Calculations on InS in P63mc with rSCAN yield an average v_F of 4.118 10⁵ m/s.
With HSE06, we obtain for HgCd₃O₄ in No. 12 a calculated lowest direct bandgap of 1.384 eV.
Calculations on MoTaN₂ in No. 44 with MACE-MPA-0 (machine-learned potential) yield a cell volume per atom of 10.5 Å³ per atom.
With PBE+D3(BJ), we obtain for BiSbS₂ in No. 156 (+3.6% biaxial strain in the (0001) plane) a strain-induced change in total energy of 17.74 meV per atom and a ⟨σ_∥⟩ (tension positive) of 3.038 GPa.
Calculations on Al₂Ni₂CoTi in No. 38 (at 8 GPa) with r2SCAN yield a length of lattice vector a of 4.013 angstrom, a lattice parameter b of 4.003 angstrom, a length of lattice vector c of 8.826 angstrom, a density of 6.516 g/cm3, a nearest-neighbor distance averaged over all atoms of 2.391 angstrom and a minimum first-shell distance around Ni of 2.365 angstrom.
With PBE, we obtain for MnHgTe₂ in No. 115 (remark: not the ground state) a density of 6.217 g/cm3, a nearest-neighbor distance averaged over all atoms of 2.775 angstrom, a length of lattice vector a of 4.607 angstrom, a length of lattice vector c of 6.426 angstrom and an average of the 4 shortest interatomic distances from the Mn site of 2.739 angstrom.
Calculations on MoW₂NbSi₈ in No. 10 with PBE yield an E_f of -0.41 eV/atom.
Calculations on AuNaBr₂ in No. 166 with PBEsol yield a hole effective mass m_h* harmonically averaged over directions of 0.898 m₀.
Calculations on GaLiCs₂Br₆ in No. 123 with SevenNet-l3i5 (machine-learned potential) yield an E_f of -1.40 eV/atom.
With PBE, we obtain for GaAl3In2N6 in P3m1 a density of 5.120 g/cm3, a nearest-neighbor distance averaged over all atoms of 1.952 angstrom, a length of lattice vector a of 3.282 angstrom, a length of lattice vector c of 16.15 angstrom and an avg. 1NN shell distance (In site) of 2.098 angstrom.
With LDA, we obtain for TaHfC₂ in No. 123 a cell volume per atom of 11.3 Å³ per atom.
Calculations on MoCrC₂ in No. 123 with PBE yield a cell volume per atom of 9.7 Å³ per atom.
With PBEsol, we obtain for Si₈Ge₇C in No. 216 a cell volume per atom of 19.8 Å³ per atom.
With HSE06, we obtain for Al₂PAs in No. 156 (on the lattice of Ga2PAs) a calculated energy gap of 2.33 eV.
Calculations on CSi₂O₆ in No. 5 with GW (G₀W₀@PBE) yield a calculated lowest direct bandgap of 9.363 eV.
With LDA (VWN), we obtain for a sheet of TiZrBi2Br2 a DOS spin polarization near E_F of 4.91 % and a max. atomic spin moment m_s of 0.230 μB.